Q: What does r2SCAN meta-GGA give for Rb3Tl3PbO8 (space group R-3m)?
A: The minimum Pb–O interatomic distance is 2.21 Å, the minimum Tl–O interatomic distance is 2.29 Å and the minimum Rb–O interatomic distance is 2.87 Å.

Q: What does r2SCAN meta-GGA give for MoRu$_3$ intermetallic (space group Pmmn)?
A: The optical absorption per unit volume of a small spherical particle in water between 400 and 700 nm is 6.4 μm²/μm³ and the optical absorption per unit volume of a small spherical particle in water between 700 and 1350 nm is 2.8 μm²/μm³.

Task: estimate the r2SCAN meta-GGA result for Y$_2$ZrCo$_9$ intermetallic (space group R$\bar{3}$m).
Answer: mean net atomic charge of Y from Bader analysis 1.48 e, mean net atomic charge of Zr from Bader analysis 1.61 e and mean net atomic charge of Co from Bader analysis -0.51 e

Task: estimate the r2SCAN meta-GGA result for WNi$_3$ intermetallic (space group Pmmn).
Answer: volume 11.6 Å³/atom